{"formula": "monoclinic NOClF2", "sg": "Cm, No. 8", "xc": "the Bethe-Salpeter equation for an X-ray absorption spectrum (on r2SCAN's bands)", "O K-edge XANES first-peak cross section (BSE) [Mb]": 9.054}
{"formula": "tetragonal Au4PdCs6H18", "sg": "I4/mmm, No. 139", "xc": "a learned potential, harmonic, on a structure that the potential relaxed and DFT didn't", "minimum optical mode frequency at Γ from a machine-learning force field (MLFF, imaginary modes negative) [cm⁻¹]": 27, "highest Γ-point phonon frequency without LO-TO splitting (machine-learning potential) [cm⁻¹]": 2096, "lowest vibrational wavenumber among modes that double the unit cell (machine-learned force field, negative when imaginary) [cm⁻¹]": 15, "largest imaginary phonon frequency from a machine-learning potential (given as negative, 0 if none) [cm⁻¹]": 0, "highest phonon wavenumber calculated with a machine-learning force field [cm⁻¹]": 2098, "average phonon frequency from a machine-learning interatomic potential [cm⁻¹]": 685}